We ran SOGGA on Al on the Mg site (Al(Mg)) (next to 8 Au and 6 Mg) in tetragonal Au5YMg4 [P4/mmm, no. 123] (1 of 16 replaced) (remark: doubtful: it includes the strain energy of another functional's geometry) and found that its substitution energy is 0.21 eV. We ran HSE on O on the F site (O(F)) in trigonal AlMnTlF6 [P312, no. 149] (1 of 18 replaced) and found that its substitution energy is 2.58 eV. When Fe on the Pd site (Fe(Pd)) in monoclinic PdZrSrTe3 [P21/m, no. 11] (1 of 4 replaced) is calculated with HSE (remark: doubtful: it includes the strain energy of another functional's geometry), the substitution energy is 1.03 eV. We ran GGA-PBEsol on Ga substituting for Sn in a sheet of ZrSnS4 (1 in 6) and found that its substitution energy is 0.57 eV. We ran MACE-MPA-0 (machine-learned potential) on Cd on the Au site (Cd(Au)) in orthorhombic Zn4AuRh3 [Pmmm, no. 47] (1 of 4 replaced) and found that its substitution energy is 0.50 eV. When Ag on the Ni site (Ag(Ni)) in monoclinic Ni2Ti3Si4 [C2/m, no. 12] (1 of 8 replaced) is calculated with PET-OMat-S (machine-learned potential), the substitution energy is 2.26 eV. We ran vdW-DF2 on W on the Nb site (W(Nb)) in tetragonal Au2Nb [I4/mmm, no. 139] (1 of 9 replaced) (remark: doubtful: it includes the strain energy of another functional's geometry) and found that its substitution energy is 1.31 eV. When Cu on the Mg site (Cu(Mg)) in orthorhombic MgBaF4 [Cmc21, no. 36] (1 of 4 replaced) is calculated with r²SCAN, the substitution energy is 5.94 eV. We ran AM05 on S on the Se site (S(Se)) (site 3 of 4) in trigonal Pb2MgSe3 [P-3m1, no. 164] (1 of 18 replaced) (remark: doubtful: it includes the strain energy of another functional's geometry) and found that its substitution energy is 0.07 eV. When Ta on the vanadium site (Ta(V)) (site 2 of 2) in hexagonal InV4C2Sb [P-6m2, no. 187] (1 of 16 replaced) is calculated with r2SCAN+SOC (remark: doubtful: it includes the strain energy of another functional's geometry), the substitution energy is -0.02 eV. When Li on the Zn site (Li(Zn)) in tetragonal Zn2TiMg [P4/mmm, no. 123] (1 of 16 replaced) is calculated with optB88-vdW (remark: doubtful: it includes the strain energy of another functional's geometry), the substitution energy is 0.63 eV. We ran HSE on Sb substituting for Ca in rock-salt CaO [Fm-3m] (1 in 16) (remark: doubtful: it includes the strain energy of another functional's geometry) and found that its substitution energy is 7.64 eV. We ran r²SCAN on Zn on the Mg site (Zn(Mg)) in normal spinel Al2MgO4 (1 of 8 replaced) and found that its substitution energy is 2.49 eV. We ran LAK on Re on the Ni site (Re(Ni)) in B2 AlNi (1 of 16 replaced) (remark: doubtful: it includes the strain energy of another functional's geometry) and found that its substitution energy is 1.09 eV. When Se on the Be site (Se(Be)) in tetragonal BeO [P42/mnm, no. 136] (1 of 16 replaced) is calculated with PET-OMat-S (machine-learned potential), the substitution energy is 9.75 eV. We ran r²SCAN on Si on the Sn site (Si(Sn)) (next to 3 Au and 1 Sb) in orthorhombic Sn2Au2Sb [Cmc21, no. 36] (1 of 12 replaced) and found that its substitution energy is 0.45 eV. We ran GGA-PBEsol on Si on the Al site (Si(Al)) (8-fold site) in rhombohedral Al3Ni4Hf [R-3m, no. 166] (1 of 12 replaced) and found that its substitution energy is 0.27 eV. When Pb on the Si site (Pb(Si)) (site 3 of 3) in orthorhombic ZnPd3Sr2Si4 [C222, no. 21] (1 of 12 replaced) is calculated with r2SCAN+SOC (remark: doubtful: it includes the strain energy of another functional's geometry), the substitution energy is 0.13 eV. When Te on the S site (Te(S)) in chalcopyrite GaCuS2 (1 of 16 replaced) is calculated with LDA (remark: doubtful: it includes the strain energy of another functional's geometry), the substitution energy is 1.47 eV. We ran rev-vdW-DF2 on P on the Ge site (P(Ge)) in tetragonal Zr3GeO8 [I-42m, no. 121] (1 of 4 replaced) (remark: doubtful: it includes the strain energy of another functional's geometry) and found that its substitution energy is 0.54 eV. We ran r²SCAN on Bi on the Sn site (Bi(Sn)) in tetragonal Sn2CdTe3 [I4/mmm, no. 139] (1 of 10 replaced) and found that its substitution energy is 0.26 eV. We ran GGA-PBEsol on Si on the Ga site (Si(Ga)) (site 5 of 6) in rhombohedral Ga6In2P7As [R3m, no. 160] (1 of 18 replaced) and found that its substitution energy is 1.25 eV. When Ge on the Si site (Ge(Si)) in tetragonal AlCaSi [I41md, no. 109] (1 of 10 replaced) is calculated with optB88-vdW (remark: doubtful: it includes the strain energy of another functional's geometry), the substitution energy is -0.17 eV. When Mn on the Mg site (Mn(Mg)) in tetragonal PtMg2 [I4/mcm, no. 140] (1 of 16 replaced) is calculated with r²SCAN, the substitution energy is 0.51 eV.